crystal & space group & system & functional & result \\
\hline
Cu3Au-type Mn$_3$Ge & - & - & PBEsol & enthalpy of formation -0.07 eV per atom \\
tetragonal Ca$_2$CrO$_4$ & I4/mmm & [110], [001] shear strain component = +4.5% & PBEsol+SOC & magnetic moment per atom 0.27 μB per atom \\